DFT results

r2SCAN+U run on MnMg3O4 (space group No. 221) finished: energy of formation = -2.75 eV per atom